| Crystal | Case | Functional | Remark | Result |
|---|---|---|---|---|
| α-cristobalite SiO₂(101) surface with a single-silanol density of 4.9 nm⁻² | reaction O-SiMe2(NMe2)* + N2H4 → O-SiMe2(NHNH2)* + HNMe2 (co-reactant's ligand exchange; following O-H* + SiMe2(NMe2)2 → O-SiMe2(NMe2)* + HNMe2; the grafted Si is bonded to one O of the surface), cell cross-section 1.63 nm² parallel to the surface | rev-vdW-DF2//r2SCAN+rVV10 | r2SCAN+rVV10 missed its lab check on barriers; a higher saddle may lie on the way | activation barrier (from the adsorbed state) 1.32 eV; transition-state energy (relative to the separated reactants) 0.47 eV; reverse barrier (from the adsorbed products) 0.57 eV |
| H-terminated Si(110) (one H per top-layer Si atom) | reaction PCl3 → PCl2* + Cl* (opening one of the surface's Si-Si bonds), cell footprint 1.25 nm² | HSE06-D3(BJ)//r2SCAN+rVV10 | r2SCAN+rVV10 missed its lab check on barriers | activation barrier (from the adsorbed state) 2.44 eV; transition-state energy (relative to the separated reactants) 2.03 eV |
| clean TiN(100) | reaction WF6 → WF5* + F*, cell footprint 1.16 nm² | RPBE//r2SCAN+rVV10 | r2SCAN+rVV10 missed its lab check on barriers; the path was followed in a higher electronic state | activation barrier (from the adsorbed state) 0.47 eV; transition-state energy (relative to the separated reactants) -0.86 eV |
| Cu2O(100) with 5.6 bridging OH per nm² (a model of copper's native oxide) | reaction O-H* + Ru(acac)2(CO)2 → O-Ru(acac)(CO)2* + Hacac (Ru(acac)2(CO)2 = bis(acetylacetonato)dicarbonylruthenium), 1.43 nm² cell | optB88-vdW//r2SCAN+rVV10 | r2SCAN+rVV10 missed its lab check on barriers; a higher saddle may lie on the way; an unconfirmed saddle | activation barrier (from the adsorbed state) 1.17 eV; transition-state energy (relative to the separated reactants) 0.01 eV |
| β-Si3N4(0001) with 6.0 OH and 6.0 NH per nm² | reaction Ru(PhEt)(Et-chd) → RuC8H12(H)* + C8H10* (addition of the surface's N-H to its Et-chd ligand and its Ru, with what it took from the surface in brackets, in which further bonds part too; Ru(PhEt)(Et-chd) = (1-ethyl-1,4-cyclohexadiene)(ethylbenzene)ruthenium), 1.50 nm² cell | ωB97M-V//r2SCAN+rVV10 | r2SCAN+rVV10 missed its lab check on barriers; a higher saddle may lie on the way; a lower path may exist; a spin crossing wasn't calculated; the slab has a lower form | activation barrier (from the adsorbed state) 2.80 eV; transition-state energy (relative to the separated reactants) 1.78 eV |
| bare Ir(111) facet | reaction Me* → CH2* + H* (ligand's decomposition on a metal; following CH4 → Me* + H), cell cross-section 1.02 nm² parallel to the surface | r2SCAN+rVV10 | - | activation barrier 0.30 eV; reverse barrier 0.34 eV |
| AlN(0001), with NH2 on three in four of the top Al atoms and NH3 on the rest, carrying the product of N-H* + MoO2Cl2 → N-MoO2Cl* + HCl | reaction MoO2Cl* + H2 → MoHOCl(OH)*, 1.00 nm² cell | optB88-vdW//r2SCAN+rVV10 | not checked against measurements; the polar slab has an unscreened field; the precursor's own reaction is doubtful; the reference surface relaxed to a lower form | activation barrier (from the adsorbed state) 1.73 eV; transition-state energy (relative to the separated reactants) 1.62 eV; reaction energy (from the separated reactants to the adsorbed products) 0.84 eV |
| a-HfO₂ with a surface OH coverage of 6.7 per nm² | reaction Hf(OtBu)4 → Hf(OtBu)3* + OtBu* (Hf(OtBu)4 = tetrakis(tert-butoxo)hafnium), cell footprint 2.39 nm² | rev-vdW-DF2//r2SCAN+rVV10 | r2SCAN+rVV10 missed its lab check on barriers; a higher saddle may lie on the way; an approximate top, which may be no true saddle; one patch of a glass that a learned potential made | activation barrier (from the adsorbed state) 0.96 eV; transition-state energy (relative to the separated reactants) -0.89 eV |
| amorphous WO3 with 4.1 OH per nm² (a model of tungsten's native oxide) | reaction O-H* + Ru(EtCp)(NC4H4) → O-Ru(EtCp)* + pyrrole (Ru(EtCp)(NC4H4) = (ethylcyclopentadienyl)(pyrrolyl)ruthenium), 1.46 nm² cell | optB88-vdW//r2SCAN+rVV10 | r2SCAN+rVV10 missed its lab check on barriers; one patch of a glass that a learned potential made | activation barrier (from the adsorbed state) 0.40 eV; transition-state energy (relative to the separated reactants) -1.22 eV |
| otherwise H-terminated Ge(001)-(2×1) | reaction Si2H6(g) → SiH3* + SiH3* (dissociative adsorption) at the two atoms of one dimer (bare Ge and bare Ge), cell cross-section 2.56 nm² parallel to the surface | RPBE//r2SCAN+rVV10 | r2SCAN+rVV10 missed its lab check on barriers | activation barrier (from the adsorbed state) 0.62 eV; transition-state energy (relative to the separated reactants) 0.81 eV; reverse barrier 2.00 eV; overall barrier (largest rise from any state to a later one) 0.81 eV |
| amorphous Al2O3 with 7.2 OH per nm², carrying the product of Mo(cht)(CO)3 → Mo(cht)(CO)2* + CO | reaction Mo(cht)(CO)2* + H2 → Mo(cht)(CO)(H2)* + CO, cell footprint 1.11 nm² | rev-vdW-DF2//r2SCAN+rVV10 | not checked against measurements; one patch of a glass that a learned potential made; the ligand could probably leave far faster unaided; the slab has a lower form | activation barrier (from the adsorbed state) 1.90 eV; transition-state energy (relative to the separated reactants) 1.77 eV |
| bare Ru(0001) | reaction C2F3O2* → C2F3O* + O* at a full inhibitor layer of CF3COOH (bound by CF3COOH → C2O2F3* + ½ H2; 6.3 per nm²), 1.57 nm² cell | optB88-vdW//r2SCAN+rVV10 | r2SCAN+rVV10 missed its lab check on layers' densities and losses | activation barrier 1.33 eV |
| otherwise hydrogen-terminated Si(001) 2x1 surface whose outermost substrate layer is Ge | reaction PHC(CH3)3* → PH2* + CH2C(CH3)2(g) (β-hydride elimination; the group's β H atom goes to the P atom that bore the alkyl) at the two atoms of one dimer (Ge-PHC(CH3)3 and Ge-H), cell cross-section 2.36 nm² parallel to the surface | rev-vdW-DF2//r2SCAN+rVV10 | not checked against measurements; a lower path may exist | activation barrier 2.40 eV; reverse barrier (from the adsorbed products) 1.55 eV |
| PSG with a cation fraction P/(P + Si) of 1/9 (model Si₃₂P₄O₇₄) | reaction Si-O + NH3 → Si-NH2 + H-O of one molecule with one Si-O bond, for the bond with the lowest-energy transition state found | PBE0-D3(BJ) on r2SCAN+rVV10 geometries | barely checked against measurements; the glass is a bond-switching model; probably about 0.2 eV too low, to judge by coupled cluster on molecules; a higher saddle may lie on the way | activation barrier (from the molecule's lowest state beside the bond) 1.07 eV |